(100) Nb4W5 surface (I4/mmm), film thickness 14.4 Å
functional: DFT-PBEsol
surface energy per unit area: 3.90 J/m2

Hf2S (P63/mmc)
functional: DFT-PBEsol
near-Fermi-level density of states (DOS, window half-width ≈ 0.2 eV): 0.415 states/eV per atom

HP3-SiS2, Fe-for-Si substitution, 1-in-8 replacement
functional: DFT-HSE06
calculated widest DOS gap near the Fermi level EF: 1.472 eV
calculated E_LUMO − E_HOMO: 0.826 eV
M_tot per cell: 4 μB
largest on-site spin moment: 3.530 μB

Heusler Co2MnGa (Fm-3m), Au-for-Ga substitution, 1-in-8 replacement
functional: DFT-r2SCAN
substitution energy E_sub: 1.85 eV

La3InO3 (C2/m), neutral In vacancy, calculated in a cell of 28 atoms
functional: DFT-HSE06
remark: doubtful
near-Fermi-level density of states (DOS, window half-width ≈ 0.4 eV): 0.161 states/eV per atom

In3Ga3As2Sb4 (P3m1)
functional: DFT-HSE06
calculated E_LUMO − E_HOMO: 0.029 eV

Pt2Cu, (001) film, ~11 Å thick, outermost Pt replaced by Pd
functional: PBEsol+DMFT
calculated band gap Eg: 0.00 eV

Pt2AgZn2 (P4/mbm), (100) surface, 11.0 Å film
functional: PET-OMat-S (machine-learned potential)
surface energy per unit area: 1.37 J/m2

GaB2P3 (Cm)
functional: HSEsol
calculated widest DOS gap near the Fermi level EF: 0.837 eV
calculated E_LUMO − E_HOMO: 0.837 eV

NbRhCoGa (F-43m)
functional: DFT-HSE06
net magnetization: 0.50 μB per atom

Hf3Co7Ni2 (C2/m), neutral Co-on-Hf antisite (20-fold site), 36-atom cell, from the pure elements
functional: MACE-MPA-0 (machine-learned potential)
defect formation enthalpy ΔHf: 3.14 eV

(110) Ga surface (Cmcm), film thickness 13.1 Å
functional: SOGGA
remark: doubtful: it includes the strain energy of another functional's geometry
surface energy per unit area: 0.60 J/m2
expt.: Ga (Cmce): mean surface energy = 0.77 J/m² (293 K)

Zr5Pb3P (P63/mcm), S-for-P substitution, 1-in-4 replacement
functional: SevenNet-0 (machine-learned potential)
substitution energy E_sub: -0.16 eV

(0001) Ti4Al3 surface (P63/m), film thickness 11.2 Å
functional: DFT-r2SCAN
work function φ: 4.32 eV

(001) ScZr2Bi surface (Cmcm), film thickness 4.3 Å
functional: DFT-PBEsol
surface energy per unit area: 1.40 J/m2

(100) HfFeGe surface (I4/mmm), film thickness 3.7 Å
functional: PBEsol+SOC
net magnetization: 0.14 μB per atom

TiNiCu2 (P21/m)
functional: DFT-r2SCAN
shortest interatomic distance: 2.411 Å

CsHSe (R3m)
functional: DFT-r2SCAN
E_f: -0.85 eV/atom
expt.: CsHSe (Pm-3m): formation enthalpy = -36.7 kcal/mol, or -0.53 eV/atom (298 K)

CrAl12 (Im-3), (001) surface, 7.5 Å film
functional: rVV10
near-Fermi-level density of states (DOS, window half-width ≈ 0.2 eV): 0.444 states/eV per atom
largest on-site spin moment: 1.064 μB

Ti4V2Co5Ir (Cm)
functional: DFT-PBEsol
near-Fermi-level density of states (DOS, window half-width ≈ 0.4 eV): 1.052 states/eV per atom
near-EF spin polarization: 31.32 %
largest on-site spin moment: 1.142 μB
mixing energy relative to Ti6Co5Ir and V6Co5Ir in the Immm structure: 10.43 meV/atom

Ir4Co3Ru2 (Imm2)
functional: DFT-HSE06
remark: doubtful: it includes the strain energy of another functional's geometry
mixing energy relative to Ir4Co5 and Ir4Ru5 in the I4/mmm structure: 350.2 meV/atom

YBr3, neutral Y vacancy in a sheet, calculated in a cell of 32 atoms
functional: r²SCAN+rVV10
M_tot per cell: 3 μB
largest on-site spin moment: 0.428 μB

Zr3SiO8 (I-42m), N-for-O substitution (4-fold site), 1-in-32 replacement
functional: PBE0
calculated E_LUMO − E_HOMO: 2.933 eV
M_tot per cell: 1 μB
largest on-site spin moment: 0.582 μB

(110) Fr2RbLuF6 surface (Fm-3m), film thickness 6.8 Å
functional: DFT-HSE06
calculated band gap Eg: 6.76 eV